Simulation summary

According to DFT (LDA), Li2HgI4 (lithium mercury iodide) (P-42m, No. 111) has a mean atomic volume of 33 Å3/atom.